DFT-r2SCAN gives P incorporated on the S sublattice (P$_{\mathrm{S}}$) in RaS$_2$Sr [No. 166] (1 in every 14 substituted) a net spin moment of the cell of 0.998 μB and a largest spin moment on one atom of 0.324 μB.

DFT-r2SCAN gives the (010) surface of N$_6$TaTi$_2$Zr$_3$ [No. 12] (14.0-Å-thick slab) a surface energy of 2.6 J/m2.

DFT (LDA) predicts that MgHfZn2 [Fm-3m] has a density of states within about 0.4 eV of the Fermi level of 0.342 states/eV per atom.

HISS predicts that the (110) surface of ScHf4Rh5 [P4/mmm] (9.2 Å film) has a density of states within about 0.2 eV of the Fermi level of 0.369 states/eV per atom.

WC predicts that the (110) surface of Al$_3$Ni$_2$V [No. 123] (3.9-Å-thick slab) has a density of states within about 0.2 eV of the Fermi level of 0.700 states/eV per atom.

DFT-r2SCAN gives the (11-20) surface of Ti6WO12 [R-3] (9.0 Å film) a largest spin moment on one atom of 0.659 μB.

DFT-PBEsol gives Bi$_3$K$_2$Mg$_4$Rb$_2$Sb [No. 107] a mean electron mass of 0.08 m_e.

r2SCAN+rVV10 predicts that the (110) surface of GaPdRhZn [No. 99] (10.7-Å-thick slab) has a density of states within about 0.2 eV of the Fermi level of 0.305 states/eV per atom.

DFT-r2SCAN gives CaIrSr$_2$ [No. 62] a lattice constant a of 7.901 Å, a lattice constant b of 9.860 Å and a lattice constant c of 6.902 Å.

OFR2 predicts that Re incorporated on the Si sublattice (Re$_{\mathrm{Si}}$) in Co$_3$Si [No. 194] (1 in every 6 substituted) has a density of states within about 0.4 eV of the Fermi level of 1.198 states/eV per atom.

r2SCAN+rVV10 predicts that Ge$_2$Sn [No. 12] has a density of states within about 0.2 eV of the Fermi level of 0.020 states/eV per atom.

HSE03 gives ordered In$_{0.5}$Ga$_{1.5}$S$_3$ [No. 1] a median energy of the optical transitions of 6.787 eV.

DFT-r2SCAN gives a neutral Al antisite on the In site (Al$_{\mathrm{In}}$) in ordered In$_{0.25}$Al$_{0.75}$N [No. 65] (simulation box of 32 atoms) a computed widest gap near the Fermi level of 3.839 eV and a computed gap between filled and empty levels of 3.839 eV.

mBJ predicts that Se incorporated on the O sublattice (Se$_{\mathrm{O}}$) (site 1 of 3) in INaO$_6$Pb$_2$ [No. 14] (1 in every 24 substituted) has a computed widest gap near the Fermi level of 3.054 eV and a computed gap between filled and empty levels of 3.054 eV.

DFT (LDA) gives Bi$_4$CsKMg$_4$Na$_2$ [No. 107] (remark: doubtful: it includes the strain energy of another functional's geometry) an energy of formation of -0.5 eV/atom.

SevenNet-0 (machine-learned potential) gives trinickel boride [No. 82] an elastic constant C44 of 66.43 GPa and a Poisson's ratio (Hill average) of 0.392.

r2SCAN+rVV10 gives a neutral H interstitial defect (H$_{\mathrm{i}}$) in CuS$_2$Y [No. 14] (simulation box of 32 atoms) a computed widest gap near the Fermi level of 1.162 eV and a computed gap between filled and empty levels of 0.229 eV.

DFT-PBEsol predicts that ordered ZnSe$_{0.5}$Te$_{0.5}$ [No. 8] has a lattice constant a of 15.35 Å, a lattice constant b of 4.136 Å and a lattice constant c of 9.844 Å.

sX-LDA predicts that Sn2PtS6 [R-3] has a computed smallest direct gap of 2.331 eV and a hole mass (harmonic mean over directions) of 0.758 m_e.

HISS gives Sr2YS3 [P-3m1] a density of states within about 0.2 eV of the Fermi level of 0.218 states/eV per atom.

PET-OMat-S (machine-learned potential) gives Al incorporated on the In sublattice (Al$_{\mathrm{In}}$) (next to 3 As and 1 P) in As$_4$Ga$_3$In$_2$P [No. 8] (1 in every 6 substituted) a substitution energy of -0.6 eV.

DFT-PBEsol predicts that Ni incorporated on the Be sublattice (Ni$_{\mathrm{Be}}$) in α-beryllia (1 in every 36 substituted) has a net spin moment of the cell of 2 μB and a largest spin moment on one atom of 1.449 μB.

MACE-MPA-0 (machine-learned potential) gives the (010) surface of Au$_2$BiInSn [No. 12] (4.4-Å-thick slab) a surface energy of 0.4 J/m2.

DFT-HSE06 predicts that a neutral Ni vacancy in Y2NiGe3 [P6/mmm] (24-atom cell) has a density of states within about 0.4 eV of the Fermi level of 0.290 states/eV per atom.

DFT (LDA) predicts that diindium sulfide [No. 166] has a density of states within about 0.4 eV of the Fermi level of 0.334 states/eV per atom.

WC gives Al$_9$MoPtW [No. 149] a density of states within about 0.4 eV of the Fermi level of 0.471 states/eV per atom.

DFT-r2SCAN gives the (10$\bar{1}$1) surface of Fe$_4$Ni [No. 166] (8.4-Å-thick slab) a net moment of 2.5 μB/atom.

DFT-HSE06 gives Sb incorporated on the Nb sublattice (Sb$_{\mathrm{Nb}}$) in IrNb [No. 123] (1 in every 16 substituted) a substitution energy of 0.6 eV.

vdW-DF3-opt2 gives the (110) surface of cadmium(II) oxide [No. 87] (12.8-Å-thick slab) an ionization energy of 5.7 eV.

MS2 predicts that the (10$\bar{1}$0) surface of Fr$_2$I$_6$Th [No. 164] (21.8-Å-thick slab) has a computed smallest direct gap of 3.469 eV.

DFT-HSE06 gives Al$_5$Ca$_2$SnSr$_3$ [No. 187] a density of states within about 0.4 eV of the Fermi level of 0.316 states/eV per atom.

PET-OMat-S (machine-learned potential) predicts that a neutral missing Sn atom (v$_{\mathrm{Sn}}$) (site 1 of 2) in ordered Sn$_{0.2}$Ge$_{0.4}$Si$_{0.4}$ [No. 44] (30-atom cell, μ$_i$ = μ$_i$(pure element)) has a defect formation energy of 2.2 eV.